Calculated properties

According to r²SCAN+rVV10, the reaction Si-O + NH3 → Si-NH2 + H-O of one molecule with one Si-O bond in a-SiO2 after densification (in the product, at one 1.63 Å Si–O bond picked for a low product, with the attacked Si bonded to 4 O, and the leaving O to 2 Si at 138° to the bond) (remark: the glass is a bond-switching model; other bonds change too) has a Bader charge on the attacked Si atom of 3.23 e, a net atomic charge of the leaving O from Bader analysis of -1.46 e, a partial charge (Bader) on the molecule's N of -1.64 e and a net atomic charge of the transferred H from Bader analysis of 0.65 e. At the r²SCAN+rVV10 level, a free-standing HfO2 slab (parent phase: polar orthorhombic Pca21, orientation: (010), cation layers: 2) (polar axis: c, surface substitution: one O by 2 F, substitutions per face: 2, cell area: 26 Å²) (remark: not checked against measurements; it may have no barrier to the lower form; only metastable) shows an out-of-plane distance between metal-ion layers 1 and 2, numbered from each free surface and averaged over the two of 2.340 Å.